Task: estimate the r²SCAN result for Al₂NP (P3m1) ((0001) in-plane biaxial strain of +0.5%).
Answer: strain perpendicular to the (0001) plane -0.314 %

Task: estimate the r²SCAN result for Al₂Ga₂N₃As (P3m1) ((0001) in-plane biaxial strain of +1%).
Answer: strain perpendicular to the (0001) plane -0.737 %

Q: What does rev-vdW-DF2 give for MoSeTe (R3m) ((0001) in-plane biaxial strain of +3%)?
A: The strain perpendicular to the (0001) plane is -2.070 %.

Task: estimate the r²SCAN result for AuK₂Cs₃Sb₂ (R-3m) ((0001) in-plane biaxial strain of +2.4%).
Answer: strain perpendicular to the (0001) plane -0.514 %

Task: estimate the r²SCAN result for Al2BP2As (P3m1) (+1% biaxial strain in the (0001) plane).
Answer: strain perpendicular to the (0001) plane -0.421 %

Q: What does r2SCAN+D3(BJ) give for Pt₃TeSSe₄ (P3m1) ((0001) in-plane biaxial strain of +2%)?
A: The strain perpendicular to the (0001) plane is -4.356 %.

Q: What does r²SCAN give for CdGaAsS (R3m) (+2% biaxial strain in the (0001) plane)?
A: The strain perpendicular to the (0001) plane is -1.155 %.

Task: estimate the r²SCAN result for WMoNaCs₃O₈ (P3m1) ((0001) in-plane biaxial strain of +1%).
Answer: strain perpendicular to the (0001) plane -0.226 %

Task: estimate the r²SCAN result for PtSe (R3m) (+3% biaxial strain in the (0001) plane).
Answer: strain perpendicular to the (0001) plane -2.990 %

Q: What does r2SCAN+D3(BJ) give for Pt₄S₃Se₅ (P3m1) ((0001) in-plane biaxial strain of +1%)?
A: The strain perpendicular to the (0001) plane is -2.228 %.

Task: estimate the r²SCAN result for Sn₂Si₇C (R3m) ((0001) in-plane biaxial strain of +0.75%).
Answer: strain perpendicular to the (0001) plane -0.299 %

Task: estimate the r²SCAN result for GaBAs2 (P3m1) (+1.2% biaxial strain in the (0001) plane).
Answer: strain perpendicular to the (0001) plane -0.284 %

Task: estimate the GGA-PBEsol result for InTlCl₃ (R3) ((0001) in-plane biaxial strain of +1.5%).
Answer: strain perpendicular to the (0001) plane -3.167 %

Task: estimate the r²SCAN result for Ag₂Rh₃Sb (P-3m1) ((0001) in-plane biaxial strain of +1.2%).
Answer: strain perpendicular to the (0001) plane -0.807 %

Q: What does r²SCAN give for MgZrN2 (R-3m) (-2% biaxial strain in the (0001) plane)?
A: The strain perpendicular to the (0001) plane is 0.749 %.

Q: What does r²SCAN give for CuPt-ordered Ga₂PAs ((0001) in-plane biaxial strain of +1%)?
A: The strain perpendicular to the (0001) plane is -0.416 %.

Task: estimate the r²SCAN result for Ga₃B₂P₃Sb₂ (R3m) ((0001) in-plane biaxial strain of -0.5%).
Answer: strain perpendicular to the (0001) plane 0.201 %

Q: What does r²SCAN give for FeGa2Si (P63/mmc) (-3.6% biaxial strain in the (0001) plane)?
A: The strain perpendicular to the (0001) plane is 2.190 %.

Task: estimate the r2SCAN+D3(BJ) result for PtSnS₂Se₂ (P-3m1) ((0001) in-plane biaxial strain of +2%).
Answer: strain perpendicular to the (0001) plane -3.127 %

Q: What does r2SCAN+rVV10 give for SnSb₂Te₄ (R-3m) ((0001) in-plane biaxial strain of +2.4%)?
A: The strain perpendicular to the (0001) plane is -2.765 %.

Task: estimate the r²SCAN result for D019 Mn₃Ge ((0001) in-plane biaxial strain of +2.4%).
Answer: strain perpendicular to the (0001) plane -0.549 %

Q: What does r²SCAN give for YLa₂O₃ (P-3m1) ((0001) in-plane biaxial strain of +1.2%)?
A: The strain perpendicular to the (0001) plane is -1.388 %.

Task: estimate the r²SCAN result for GaFe₃Si₂ (P6/mmm) ((0001) in-plane biaxial strain of +1.6%).
Answer: strain perpendicular to the (0001) plane -0.738 %

Q: What does r2SCAN+rVV10 give for Mo2CrS2Se4 (P3m1) (-1% biaxial strain in the (0001) plane) (remark: not the ground state; doubtful)?
A: The strain perpendicular to the (0001) plane is 0.604 %.